With PBE0-D3(BJ), we obtain for gaseous AsH2(SH) a μ of 1.04 D, an ε_HOMO of -7.33 eV, a calculated HOMO-LUMO energy gap of 6.34 eV, a zero-point vibrational correction of 65.5 kJ mol⁻¹, a S⦵(298 K) of 282 J/(mol K) and a harmonic frequency of the strongest IR band of 2189 cm⁻¹.
With r²SCAN molecular dynamics, we obtain for the recoil ejection of Al from the surface of bare α-Al2O3(0001) (1.37 nm² slab at 0 K, Al launched at 25.2 eV along the outward normal from 1.01 Å below the top atom, 6 bonds to substrate O, single run) a magnetization integrated over the atomic spheres of the Al at 34.21 fs of 0.01 μ_B, a magnetization integrated over the atomic spheres of the Al at 40.36 fs of 0.00 μ_B, a magnetization integrated over the atomic spheres of the Al at 48.51 fs of 0.00 μ_B, a magnetization integrated over the atomic spheres of the Al at 56.12 fs of 0.00 μ_B, a magnetization integrated over the atomic spheres of the Al at 66.42 fs of 0.00 μ_B and a magnetization integrated over the atomic spheres of the Al at 78.17 fs of 0.03 μ_B.
Calculations on gaseous Ti(OMe)2⁺ (doublet, cation of: dimethoxotitanium) with ωB97X-D3(BJ) yield a Hirshfeld charge on Ti of 1.07 e, a Hirshfeld q(OMe) per ligand of -0.04 e, an unpaired spin population on titanium from Hirshfeld analysis of 1.01 and a Hirshfeld spin population of each OMe group of -0.01.
Calculations on AlTi2C in No. 194 with r2SCAN meta-GGA yield a unit-cell parameter a of 3.055 Å, a cell parameter along the c axis of 13.717 Å and a formation energy from the elements (against diamond) of -0.83 eV per atom.
Calculations on one triplet O2 molecule in amorphous carbon hydrogenated to 36 at.% H (model composition C96H54) (static, min.-energy site, 1 cell, d(center–nearest atom) = 2.88 Å in pristine glass, min. contact d(O···H) = 2.67 Å) with r²SCAN+rVV10 (remark: the glass is a bond-switching model; the search can miss sites where the gas takes an electron or reacts; another electronic state may be lower) yield a highest harmonic frequency from the guest-only partial Hessian of 1490 cm⁻¹, a 2nd highest guest harmonic frequency in the frozen-host approximation of 70 cm⁻¹, an ω_harm of the guest (3rd highest mode, fixed host) of 60 cm⁻¹, a 4th highest guest harmonic frequency in the frozen-host approximation of 40 cm⁻¹ and a 5th highest guest harmonic frequency in the frozen-host approximation of 30 cm⁻¹.
With PBEsol + non-self-consistent spin-orbit coupling on rescaled r²SCAN geometries, we obtain for a free-standing 1.13 nm thick (111) film of PtAl in P213 (16 atomic layers, unlike faces with the top one Pt-terminated and cut 0.87 Å above the next Al layer, 300 K, current along [1-21]) (remark: not checked against measurements) a conductance per unit width in the ballistic limit (Fermi energy shifted by -0.2 eV) of 3.17 G₀/nm, a conductance per unit width in the ballistic limit (Fermi energy shifted by -0.1 eV) of 2.87 G₀/nm, a conductance per unit width in the ballistic limit (Fermi energy shifted by +0.1 eV) of 3.64 G₀/nm and a conductance per unit width in the ballistic limit (Fermi energy shifted by +0.2 eV) of 3.21 G₀/nm.
With ωB97M-V//r²SCAN+rVV10, we obtain for the reaction Ga(py)2* + 3 F* → Ga vacancy + GaF3(py)2(g) (py = pyridine) at a top Ga atom (originally bonded to 5 F) on GaF3(01-12) at its fivefold site (2.01 nm² cell) (remark: not checked against measurements; a state may be metastable) a ΔE_des of the etch product of 3.92 eV.
Calculations on one Cl2 molecule in sp²-bonded a-BN (most stable site in a single supercell, center 3.02 Å from the nearest unperturbed host atom, shortest guest–host distance d(Cl–N) = 2.34 Å) with rev-vdW-DF2 on r²SCAN+rVV10 geometries (remark: not checked against measurements; the glass is a bond-switching model; for the intact gas, which may also react with the glass) yield an energy of solution from the gas phase (negative if energetically favourable) of -0.83 eV.
With B3LYP-D4/C-PCM, we obtain for the attack of water that breaks the Si–Si bond of the SiGe cluster model Si(GeH3)2(OH)-SiH3 in the aqueous phase (3 additional explicit water molecules, pure water, direct pathway without an adduct) (remark: this method missed its lab check) a Gibbs energy change at 25 °C on going from the structure at the foot of the ωB97M-V barrier to the one at its top of 115.6 kJ mol⁻¹.
With HSE06 on r²SCAN geometries, we obtain for a Zn atom (bonded to 3 O; to 4 O without the defect; 1.99 Å from the defect) at an O vacancy holding one H (charge -1; as H on metal; the missing O was bonded to 2 In and 1 Zn; nearest metals Ga at 1.1 Å, Zn at 1.8 Å, Zn at 2.0 Å, In at 3.3 Å and Zn at 3.4 Å) in non-crystalline In–Ga–Zn oxide with [In]:[Ga]:[Zn] = 3:1:1 (remark: such values missed their lab check; a learned potential made the glass; it may ionize in a larger cell; metals trap two of the electrons, and in HSE06 such forms are almost never as stable as charge +1) a ⁶⁷Zn quadrupole coupling constant (C_Q) of 36.8 MHz.
With r²SCAN with HSE06 band edges, we obtain for a Ta atom occupying an Y lattice site (TaY) in Al3YN4 in No. 8 (alloy with ordered site occupancies, growth conditions best suited to forming the defect, μ_Ta − μ_Ta(elemental) = -1.09 eV, μ_Y − μ_Y(elemental) = -2.31 eV) (remark: the host itself is unstable; the chemical potentials are unsure; not checked against measurements) a formation energy in the +2 charge state with the Fermi level at the valence band maximum of -5.60 eV, a formation energy in the 0 charge state with the Fermi level at the valence band maximum of 0.58 eV, a formation energy in the -1 charge state with the Fermi level at the valence band maximum of 4.84 eV and a formation energy in the -2 charge state with the Fermi level at the valence band maximum of 8.93 eV.
With HSE06 ΔSCF on r²SCAN geometries, we obtain for an O atom (neighbours Ga at 1.81 Å (which has 4 O), Zn at 1.98 Å (4 O), Ga at 2.04 Å (5 O); 2.53 Å from the defect) at interstitial H (charge -1; as H on metal; nearest metals Zn at 1.7 Å, Zn at 1.7 Å, Zn at 2.4 Å, Zn at 3.1 Å and In at 3.1 Å) in amorphous In-Ga-Zn oxide (In:Ga:Zn = 1:3:2) (remark: not checked against measurements; a learned potential made the glass; usually not the lowest form at this charge; without the cell's charged background, about 0.2 eV higher per unit of positive charge) an oxygen 1s core-level binding energy minus its mean value in the film without defects of -0.05 eV.
Calculations on vacancy-compensated Sr-doped Pca2₁ Hf0.5Zr0.5O2, Sr on 3.12% of cation sites and vacancies on 1.56% of O sites ((001) film, biaxial strain ε = 0%, one quasi-random cation arrangement in a Zr16Hf15SrO63 cell) with r²SCAN+rVV10 yield a mean BEC of Sr of 2.65 e, a mean BEC of Hf of 5.23 e, a mean BEC of Zr of 5.30 e and a mean BEC of O of -2.63 e.
Calculations on a Zn atom (bonded to 4 O; 3.89 Å from the defect) at interstitial H (charge +1; as a hydroxyl; nearest metals In at 2.3 Å, Zn at 2.5 Å, In at 2.6 Å, Zn at 3.0 Å and In at 3.1 Å) in non-crystalline In–Ga–Zn oxide with [In]:[Ga]:[Zn] = 2:1:3 with r2SCAN meta-GGA (remark: not checked against measurements; a learned potential made the glass; without the cell's charged background, about 0.2 eV higher per unit of positive charge; with the core hole its sign may differ) yield an initial-state Zn 1s core-level binding energy shift relative to the Zn average in the defect-free film of 0.03 eV and an initial-state Zn 1s core-level binding energy shift relative to the same atom in the defect-free structure of 0.07 eV.
With rev-vdW-DF2 on r²SCAN+rVV10 geometries, we obtain for one NH3 molecule in carbon-doped oxide (SiCOH) with one CH3 for every three Si (amorphous Si30C10O55H30 model) (at the limiting aperture of a single model cell, centered 1.92 Å from the closest atom of the undeformed glass, with a nearest contact of 2.20 Å from diffusant N to network H) (remark: not checked against measurements; the glass is a bond-switching model) an energy barrier for permeation from the gas phase to the highest saddle point on the most favourable path through the glass of -0.01 eV and an E_TS − E_min for diffusion (TS: highest point of the easiest path through the glass, min: lowest-energy site) of 0.32 eV.
With scalar-relativistic PBE0, we obtain for a single gas-phase pair of neutral Na and Lu atoms (lowest state found, E(AB) − E(A) − E(B)) (remark: not checked against measurements) an interatomic potential energy U(r) at r = 0.6 Å of 617.4 eV, an interatomic potential energy U(r) at r = 0.7 Å of 352.9 eV, an interatomic potential energy U(r) at r = 0.8 Å of 213.6 eV, an interatomic potential energy U(r) at r = 0.9 Å of 136.5 eV, an interatomic potential energy U(r) at r = 1 Å of 90.65 eV and an interatomic potential energy U(r) at r = 1.1 Å of 61.22 eV.